Computed values

[r2SCAN+rVV10] tetragonal ordered Hg₀.₂₅Zn₀.₇₅Se in I-42m: shear modulus = 24 GPa, Young's modulus = 65 GPa
[r2SCAN meta-GGA] rhombohedral Ba₄O₆Pt in R-3c: shear modulus = 39 GPa, Young's modulus = 102 GPa
[r2SCAN meta-GGA] monoclinic CrNi₂Se₄ in C2/m: shear modulus = 32 GPa, Young's modulus = 84 GPa
[r2SCAN meta-GGA] orthorhombic GaSc in Cmcm: shear modulus = 52 GPa, Young's modulus = 129 GPa